Computed values

Within DFT (PBEsol), a TaTiN2(20-21) slab (P6_3/mmc) is found to have a surface energy per unit area of 2.26 J/m2.

Ta2Zr2HfO11 (Pnma) was studied in r2SCAN meta-GGA, where its crystal density equals 8.92 g/cm³, its ΔE vs. competing phases equals 25 meV/atom and its cohesive energy equals 7.50 eV per atom.

NaK2Te2I (P6_3/mmc) was studied in r2SCAN+rVV10, where its bulk modulus K equals 15 GPa.

Sc4Ag3LiS8 (R-3m) (carriers: holes, per-atom: 0.05) was studied in r2SCAN meta-GGA (remark: the doped crystal may be unstable), where its r2SCAN-calculated critical temperature for superconductivity at a hole doping level of 0.05 per atom equals 2.4 K, its T_c (anisotropic, r2SCAN, 0.05 holes/atom) equals 2.4 K, its electron-phonon coupling strength calculated with r2SCAN at a hole concentration of 0.05 per atom equals 0.68 and its logarithmic average frequency of the Eliashberg function α²F(ω) from r2SCAN with 0.05 doped holes per atom equals 7.6 meV.

TmMgGa (P-62m) was studied in r2SCAN meta-GGA (remark: 4f levels left out), where its calculated band gap equals 0.00 eV.

Within r2SCAN meta-GGA, CoSe (F-43m) is found to have a FM stabilisation energy against the most favourable competing order of -198 meV per magnetic atom.

Within r2SCAN meta-GGA, W4Ta5B2 (Cmmm) (no spin) is found to have an average volume per atom of 14.8 A^3/atom.

TmAgTe2 (P3m1) was studied in r2SCAN+rVV10, where its ΔE_f equals -1.01 eV per atom.

Within Boltzmann equation in r2SCAN+U, Ni3Zn2O8 (C2/m) is found to have a proportion of κ_lat due to intermode phonon tunnelling at 300 K (Boltzmann transport, r²SCAN+U) of 1.75 %, a lattice thermal conductivity anisotropy κ_max/κ_min at 300 K (r2SCAN+U, BTE) of 1.75, a lowest directional κ_L at 300 K (r2SCAN+U, phonon BTE) of 12.72 W/m-K, a mean phonon Γ/ω at 300 K (r2SCAN+U BTE) of 1.10 % and a Tr(κ_ph)/3 at 300 K from the phonon Boltzmann equation at the r2SCAN+U level of 17.47 W/m-K.

BiPb3Te2 (I4/mmm) was studied in r2SCAN+rVV10, where its bulk modulus K equals 45 GPa.

Within r2SCAN meta-GGA, V3Ta14TiC9 (P3) is found to have a crystal density of 13.13 g/cm³, a cohesive energy of 8.01 eV per atom and a DOS at the Fermi level of 0.20 per eV per atom.

Cd4Te3Se (P-43m) was studied in r2SCAN meta-GGA, where its electronic part of the relative permittivity at the r²SCAN level equals 7.32.

Y2NBr2 (P-3m1) was studied in r2SCAN meta-GGA, where its crystal density equals 5.05 g/cm³, its ΔE vs. competing phases equals -6 meV/atom, its cohesive energy equals 5.10 eV per atom and its DOS at the Fermi level equals 0.29 per eV per atom.

V2Cs5Se6 (P1) was studied in r2SCAN meta-GGA, where its crystal density equals 3.74 g/cm³, its ΔE vs. competing phases equals 15 meV/atom and its cohesive energy equals 3.42 eV per atom.

Sr2CsAs (R-3m) was studied in r2SCAN+rVV10, where its transport spin polarization (negative if minority spins dominate) equals 23 %, its v_F (rms) equals 4.13 10⁵ m/s, its minimum directional plasma frequency equals 1.20 eV, its ρλ figure of merit equals 51.0 10⁻¹⁶ Ω m², its best-axis ρλ product equals 39.2 10⁻¹⁶ Ω m² and its ρλ figure of merit along the least favorable axis equals 127.7 10⁻¹⁶ Ω m².

Within r2SCAN meta-GGA, PrOs4Si2 (Cmmm) (remark: 4f moments left out) is found to have a total magnetic moment per atom of 0.00 μB per atom.